GaAlIn4As4Sb2 [P3m1], -2.4% [1-100] uniaxial strain / PBEsol / lattice constant a 4.257 Å / lattice constant c 21.20 Å / density 5.396 g/cm³ / mean distance to the nearest neighbour 2.569 Å / shortest distance from In to its first shell of neighbours 2.624 Å / longest distance from In to its first shell of neighbours 2.824 Å
barium tungsten selenide Ba3WSe6 [Fm-3m] / rSCAN (remark: doubtful: it includes the strain energy of another functional's geometry) / energy of formation -1.27 eV/atom
lithium silver germanide LiAg2Ge [Fm-3m] / PBEsol / density of states within about 0.2 eV of the Fermi level 0.240 states/eV per atom / mean Fermi velocity 10.50 10⁵ m/s / shear modulus (Hill average) 27.12 GPa / Young's modulus (Hill average) 73.15 GPa / elastic constant C11 92.07 GPa / elastic constant C12 74.91 GPa
C3Si5 [P3m1] / PET-MAD-S 1.6 (machine-learned potential) / energy of formation 0.22 eV/atom
tetragonal cesium superoxide, +2% isotropic strain within the (001) plane / SevenNet-l3i5 (machine-learned potential) / energy relative to the unstrained cell 2.464 meV/atom / mean in-plane stress, positive in tension 0.757 GPa
wurtzite ZnS [P63mc], started as wurtzite / rev-vdW-DF2 (remark: doubtful: it includes the strain energy of another functional's geometry) / energy of formation -0.90 eV/atom; vs expt.: ZnS (F-43m): formation enthalpy = -205.98 kJ/mol (298 K, more stable of two crystalline forms)
MoHfSeTe3 [P3m1], (0001) plane strained biaxially by +2%, remaining dimensions unchanged / PBE / density of states within about 0.2 eV of the Fermi level 0.226 states/eV per atom
rock-salt SnS [Fm-3m] / MACE-MPA-0 (machine-learned potential) / bulk modulus 58 GPa; vs expt.: SnS (alpha): bulk modulus = 36.6 GPa
zinc-blende AlAs [F-43m] / PBEsol / hole mass (harmonic mean over directions) 0.232 m_e
GeSe2 (germanium diselenide) [P-3m1] / vdW-DF-C09 (remark: without LO-TO splitting) / top optical phonon 276 cm-1
LiCa3MgB3N6 [R-3m], +2.4% biaxial strain in the (0001) plane / PBEsol / static permittivity 19.8
Ti4CoNi [F-43m] / PBE / lattice constant a 11.25 Å
hafnium cobalt nickel silicide Hf3Co4Ni2Si6 [Fmmm] / PET-OMat-S (machine-learned potential) / lowest optical phonon at the zone centre (negative if imaginary) 87.13 cm⁻¹
magnesium copper selenide MgCuSe2 [Pmn21] / PBEsol / volume 22.9 Å³/atom
strontium titanium bismuth oxide Sr2TiBiO6 [P4/mmm] / PBE (remark: doubtful) / density of states within about 0.2 eV of the Fermi level 0.064 states/eV per atom
KLaRu2O6 [Amm2] / rev-vdW-DF2 / volume 12.4 Å³/atom